Calculated properties

| formula | space group | case | theory | remark | result |
|---|---|---|---|---|---|
| hydrolytic cleavage of the Si-Si bond of Si(OH)3-SiH2OH in liquid water (cluster model for Si) | - | pure water, 3 explicit water molecules added, via the associative pathway | ωB97M-V/SMD//B3LYP-D4 | this method missed its lab check; in ωB97M-V/SMD it lies below a neighboring minimum, so is no barrier from that side | Gibbs energy of the first transition state relative to the separated reactants (Si-O forms and 2 H transfers, 25 °C) 84.6 kJ/mol; Gibbs energy of the second transition state relative to the separated reactants (H transfer, 25 °C) 84.2 kJ/mol |
| gas-phase dissociation Ti(MeCp)Cl3 → TiCl3 + MeCp | - | - | B2GP-PLYP-D3(BJ)//ωB97X-D3(BJ) | not checked against measurements | bond dissociation energy at 0 K 3.57 eV |
| CHNH on Si-terminated C54-TiSi2(111) | - | - | rev-vdW-DF2 | - | net Bader charge on the adsorbate -1.58 e; work function change on adsorption (one adsorbate per 1.36 nm²) -0.26 eV; highest harmonic wavenumber of the adsorbate 3373 cm-1 |
| ZnInGaO4 | R3m, rhombohedral | germanium on the zinc site, ordered approximant, net defect charge +2 e | r²SCAN | - | distance from Ge to O (the 3 nearest O) 1.80 Å; stretching force constant between Ge and O (the 3 nearest O) 17.2 eV/Å²; distance from Ge to O (the 4th nearest O) 1.81 Å; stretching force constant between Ge and O (the 4th nearest O) 15.6 eV/Å²; distance from Ge to O (the 5th nearest O) 2.47 Å; stretching force constant between Ge and O (the 5th nearest O) -2.7 eV/Å² |
| vapor-phase oxidative addition (OA) step PtCl2(CO) + CH4 → PtH(CH3)Cl2(CO) | - | - | transition-state theory with Eckart tunneling on CCSD(T)//ωB97X-D3(BJ) | the same calculation in ωB97M-V missed its lab check on rates; may be far slower at low pressure; its basis overbinds saddles with such heavy atoms, so the barrier is probably too low | log10 of the rate constant in cm³ molecule⁻¹ s⁻¹ (100 °C, high-pressure limit) -18.5; log10 of the rate constant in cm³ molecule⁻¹ s⁻¹ (200 °C, high-pressure limit) -17.3; log10 of the rate constant in cm³ molecule⁻¹ s⁻¹ (300 °C, high-pressure limit) -16.4; log10 of the rate constant in cm³ molecule⁻¹ s⁻¹ (400 °C, high-pressure limit) -15.7 |
| 4H-SiC | - | interstitial silver atom, total spin moment of 1 μB in the 0 charge state and 0 μB in the -1 charge state, with a metastable structure in the 0 charge state | HSE06 | one charge is never the lowest (negative U) | mass-weighted displacement ΔQ between the charge states (0/-1) 0.97 amu^½ Å; largest displacement of an atom between the charge states (0/-1) 0.09 Å |
| beta-MoB2 | R-3m, rhombohedral | - | rev-vdW-DF2 | - | shortest B-B distance 1.739 Å; shortest B-Mo distance 2.216 Å; shortest Mo-Mo distance 3.010 Å |
| pristine (0001) facet of Ru | - | ordered monolayer of the thiol C8H18S (R-SH → RS* + ½ H2, R = octyl), coverage 5.29 molecules nm⁻², 1 per surface cell | r2SCAN+rVV10 on rev-vdW-DF2 geometries | this kind of calculation missed its lab check; such changes were mostly too negative | change in work function on coating -2.44 eV |
| δ-Pd2Al3 | - | single-crystalline, (10-11) top surface, in-plane current with I ⟂ [-12-10], specularity parameter p = 0 at all surfaces | r2SCAN + a Boltzmann size-effect model | not checked against measurements; its bulk resistivity comes from a calculation that missed its lab check | square-wire resistivity at 295 K (5 nm wide) 47.7 μΩ cm; square-wire resistivity at 295 K (10 nm wide) 27.3 μΩ cm; square-wire resistivity at 295 K (20 nm wide) 16.9 μΩ cm |
| Ti5Si3 | P63/mcm, hexagonal | molybdenum interstitial migration | RPBE on r2SCAN geometries | not checked against measurements; a lower, disordered structure isn't counted; a lower path may be missing | migration barrier (along [001]) 0.60 eV; solution energy at the highest saddle (against bulk Mo) 3.15 eV; migration barrier as a true interstitial, never resting on a host atom's site 0.37 eV |
| O vacancy in a stack of orthorhombic Hf0.5Zr0.5O2 between TiN(111) electrodes | - | o-Hf0.5Zr0.5O2, interface 1, distance to outer electrode plane 4.4 Å, first shell 2 Hf + 1 Zr, 6.3×10¹³/cm² | HSE06 | one site in one model; includes a false magnetism of the electrode; unstable Bader basins | number of Bader electrons that the electrode gains from the defect 0.36 |
| Al solute at the Σ9 (221)[1-10] STGB in fcc Cu | - | substitutional at Cu site, 1.3 solute atoms/nm² | r2SCAN + Landauer transport | this method missed its lab check on pure metals' clean boundaries; the solute hardly binds there; the solute's site lies off the boundary plane; may not be converged | specific resistance added to the clean boundary's 0.005 fΩ m²; specific resistance 0.255 fΩ m²; mean electron reflection probability 22.5 %; Landauer conductance per area 0.8833 ×10¹⁵ S/m² |
| aqueous-phase [Cr(C3H4N2)(H2O)5]3+ | - | octahedral, quartet, ligand bound by 1 ring N, protonated at ring N; ligand, in any protonation state: imidazole | ωB97M-V/SMD//B3LYP-D4 with no outer waters | - | intrinsic atomic orbital charge on Cr 1.59 e; intrinsic atomic orbital charge on the imidazole ligand 0.33 e; mean intrinsic atomic orbital charge per water ligand 0.22 e; intrinsic atomic orbital charge on the most positive H 0.455 e; spin population on Cr 2.96 |
| bare Ge(001)-(2×1) surface, biaxial strain −1.5% | - | reaction Si2H6(g) → Si2H5* + H* (dissociative adsorption) at the two atoms of one dimer (bare Ge and bare Ge), cell cross-section 2.48 nm² parallel to the surface | rev-vdW-DF2//r2SCAN+rVV10 | r2SCAN+rVV10 missed its lab check on barriers | activation barrier (from the adsorbed state) 0.59 eV; transition-state energy (relative to the separated reactants) 0.18 eV; reverse barrier 1.54 eV; overall barrier (largest rise from any state to a later one) 0.59 eV |
| a 4-layer stack of MoS2 in AbA BcB AbA BaB stacking | - | sites lettered from the bottom, anions in capitals | rev-vdW-DF2 | not checked against measurements | mean electrostatic potential at layer 2's atoms minus layer 1's (from the bottom) -51.2 mV; mean electrostatic potential at layer 3's atoms minus layer 2's (from the bottom) 60.0 mV; mean electrostatic potential at layer 4's atoms minus layer 3's (from the bottom) -9.0 mV |
| tetragonal P42/nmc ZrO2 with Lu and Ta substituting 12.5% and 12.5% of the cations, respectively | - | cell and ions relaxed to zero stress, single Zr24Lu4Ta4O64 SQS cell | r2SCAN+rVV10 | - | volume per cation site 33.72 Å³ |
| cubic In2O3 | - | copper on the indium site, In site with S6 symmetry, charge state +2, free-carrier scattering neglected, defect concentration 1 × 10²⁰ cm⁻³ | r2SCAN + T-matrix and Boltzmann transport | this method missed its lab check on dopants that give free carriers; the defect's scattering is probably a little low; sensitive to a small gap between the defect's levels | lattice thermal conductivity at 200 K 19.6 W/(m K); lattice thermal conductivity at 400 K 8.97 W/(m K); lattice thermal conductivity at 600 K 6.06 W/(m K) |
| Ir | Fm-3m, cubic | C_i-H_i defect pair, supercell of 108 sites, d(C–H) = 2.88 Å, 2 host neighbors in common, CN(C–Ir) = 6, CN(H–Ir) = 6 | RPBE on rescaled r2SCAN geometries | not checked against measurements | binding energy (positive if they attract) -0.023 eV |
| Mg3Ir | P63cm, hexagonal | - | r²SCAN | - | lattice constant a 7.859 Å; lattice constant c 8.194 Å |
| rhombohedral LaAlO3 | R-3c | vacancy of Al next to a vacancy of O, in its lowest form at each charge | HSE06 | rough, as the host's stress is far from linear; the supercell may bias an open shell's anisotropy; it may have changed its form; not checked against measurements | change in formation energy at -2% biaxial strain in the (001) plane (charge -2, Fermi level at the valence band top) 43 meV |
| (-111) facet of monoclinic HfO2 hydroxylated to 2.3 terminal and 2.3 bridging OH sites per nm² | - | band of the rock of CH2 bonded to C and S (mixed with the rock of CH3 bonded to C; one mode per cell) at the reacting site after the step OH* + EtSH → SEt* + H2O, cell covering 1.3 square nanometres | r2SCAN+rVV10 | such values missed their lab check in r2SCAN+rVV10; the product may have lower forms | harmonic wavenumber 767 cm-1; harmonic wavenumber with D in place of H 569 cm-1 |
| clean 2×1-reconstructed Si(001) | - | reaction In(CH3)3(g) → In(CH3)2* + CH3* (dissociative adsorption; the two halves go to the two atoms of one dimer) at whichever two nearby dimer atoms give the lowest path (bare Si and bare Si), calculated in a cell of 2.36 square nanometers | r2SCAN+rVV10 | - | change in the cell's outward dipole (with the products adsorbed, from the surface before the step) 0.43 e Å |
| regular Si-O bond near the interface of HfO2/SiO2 on Si0.75Ge0.25(001) strained to Si | - | 0.5 Å into the amorphous SiO2 from interface 1, the upper (001) face of Si0.75Ge0.25 against SiO2, total charge 0, reaction: Si-O + NH3 → Si-NH2 + H-O | r²SCAN | one path at one site in one model; not checked against measurements | energy of the initial state relative to the neutral site alone and NH3 in the gas -1.89 eV; energy of the transition state relative to the neutral site alone and NH3 in the gas 1.23 eV |
| CF4_ads on rhodium (111) | - | - | detailed balance with unit sticking on rev-vdW-DF2 | this method missed its lab check on binding energies | log10 of the desorption rate constant in s⁻¹ (200 °C) 13.4; log10 of the desorption rate constant in s⁻¹ (300 °C) 13.5; log10 of the desorption rate constant in s⁻¹ (400 °C) 13.5 |
| F_O defect in a-In-Ga-Zn-O with a cation ratio of In:Ga:Zn = 2:1:1 | - | ½F2 and ½O2 reservoirs, electron chemical potential at the CBM, O site with Ga/Zn/In bonds of 1.79/1.93/2.08 Å in the defect-free cell | r²SCAN | a learned potential made the glass; not checked against measurements; one site in one model; in a larger cell the conduction band may take its electrons | formation energy (charge -1) 1.61 eV |
| EtSH adsorbed on bare monoclinic ZrO2(-111) | - | coverage 0.75 per nm², intact | rev-vdW-DF2//r2SCAN+rVV10 | not checked against measurements | adsorption energy (negative if bound) -0.98 eV |
| CHCHCH adsorbed on the Al/Rh termination of RhAl(110) | - | - | RPBE//rev-vdW-DF2 | the same calculation in rev-vdW-DF2 missed its lab check | formation energy (against CH4(g) and H2(g)) 4.81 eV |
| amorphous In-Ga-Zn-O (In:Ga:Zn = 1:1:2) | - | Zn atom (bonded to 5 O; 2.59 Å from the defect) at interstitial H (charge +1; as a hydroxyl; nearest metals Ga at 2.4 Å, Zn at 2.6 Å, Zn at 2.8 Å, Ga at 2.8 Å and In at 3.0 Å) | HSE06 on r2SCAN geometries | such values missed their lab check; a learned potential made the glass | quadrupole coupling C_Q of ⁶⁷Zn -20.9 MHz |
| ZrP2 | Pnma | r2SCAN structure, axes b < a < c | LAK + Boltzmann transport with a constant mean free path | not checked against measurements | transverse orbital magnetoresistance Δρ/ρ (averaged over three axes, with field times mean free path at 100 T nm) 2.5 %; transverse orbital magnetoresistance Δρ/ρ (averaged over three axes, with field times mean free path at 1000 T nm) 77 %; longitudinal orbital magnetoresistance Δρ/ρ (averaged over three axes, with field times mean free path at 100 T nm) 0.89 %; longitudinal orbital magnetoresistance Δρ/ρ (averaged over three axes, with field times mean free path at 1000 T nm) 20 % |
| glassy Ga2O3 | - | Ga atom (neighbours O at 1.89, 1.92, 2.09 and 2.09 Å; nearest metal Ga at 3.05 Å; 1.76 Å from the defect) with the most spin in its sphere at an O vacancy holding one H (charge 0; as H on metal; the missing O was bonded to 3 Ga; nearest metals Ga at 1.8 Å, Ga at 1.8 Å, Ga at 2.5 Å, Ga at 3.1 Å and Ga at 3.4 Å) | HSE06 on r2SCAN geometries | not checked against measurements; a learned potential made the glass; this method's Ga and In couplings were 30 to 70% too small in two measured radicals; the isotropic part lacks core polarization; this form is never the stable one in HSE06 | isotropic ⁶⁹Ga hyperfine coupling 2735 MHz; principal ⁶⁹Ga hyperfine value (smallest in size) 2673 MHz; principal ⁶⁹Ga hyperfine value (middle in size) 2675 MHz; principal ⁶⁹Ga hyperfine value (largest in size) 2857 MHz |
| gaseous AlMe | - | name: methylaluminium | r2SCAN-D4//ωB97X-D3(BJ) | - | adiabatic ionization energy 7.56 eV |
| gas-phase reaction Hf(OMe)3(OEt) → HfH(OMe)3 + MeCHO | - | - | ωB97M(2)//PBE0-D3(BJ) | not checked against measurements | reaction enthalpy at 298 K 221.9 kJ/mol |